DFT results

Within HSE, RhAsP [P2$_1$/c] is found to have an average nearest-neighbor distance around Rh (CN = 7) of 2.455 Å.